harmonic transition-state theory on r²SCAN+rVV10//rev-vdW-DF2 predicts that the reaction CF3C(O)2CHC(CF3)O* → CHC(CF3)O* + CF3C(O)O* on Rh(111) (remark: the same calculation in rev-vdW-DF2 missed its lab check on barriers; the slab's lower magnetic state isn't used) has a log10 of the forward rate coefficient in s⁻¹ at 200 °C of 8.3, a log10 of the forward rate coefficient in s⁻¹ at 300 °C of 9.2, a log10 of the forward rate coefficient in s⁻¹ at 400 °C of 9.8 and a common logarithm of the rate constant of the back reaction in s⁻¹ per site, at 300 °C and unit coverages of -0.7. harmonic transition-state theory on optB88-vdW//rev-vdW-DF2 predicts that the reaction Ir(MeCp)(cod)* → Ir(cod)* + (MeCp)* on Ir(111) precovered with 0.6 (MeCp) per nm² (1.61 nm² cell, cod: 1,5-cyclooctadiene) (remark: the same calculation in rev-vdW-DF2 missed its lab check on clean surfaces' barriers; the saddle is mainly another motion than the bond's breaking; may be too fast, as any rise to the separated fragments isn't counted) has a log10 of the forward rate coefficient in s⁻¹ at 200 °C of 2.0, a log10 of the forward rate coefficient in s⁻¹ at 300 °C of 4.0 and a log10 of the forward rate coefficient in s⁻¹ at 400 °C of 5.4. harmonic transition-state theory on RPBE//rev-vdW-DF2 predicts that the surface reaction cyclo[C(CH2CH3)CH2CH2CH2CH2CH2](ads) → cyclo[C(CH2CH3)CH2CH2CH2CH2CH](ads) + H(ads) on Mo(110) has a log10 of the forward rate coefficient in s⁻¹ at 200 °C of 11.3, a log10 of the forward rate coefficient in s⁻¹ at 300 °C of 11.7, a log10 of the forward rate coefficient in s⁻¹ at 400 °C of 12.0 and a common logarithm of the rate constant of the back reaction in s⁻¹ per site, at 300 °C and unit coverages of 6.0. harmonic transition-state theory on rev-vdW-DF2 gives the reaction Ta(N(CH3)2)3(NH2)* + H* → Ta(N(CH3)2)2(NH2)* + HN(CH3)2* on N-terminated ε-TaN(10-11) (remark: this method missed its lab check on barriers) a log10 of the forward rate constant in site⁻¹ s⁻¹ at 200 °C and unit coverages of -8.8, a log10 of the forward rate constant in site⁻¹ s⁻¹ at 300 °C and unit coverages of -4.9, a log10 of the forward rate constant in site⁻¹ s⁻¹ at 400 °C and unit coverages of -2.2 and a common logarithm of the rate constant of the back reaction in s⁻¹ per site, at 300 °C and unit coverages of -3.6.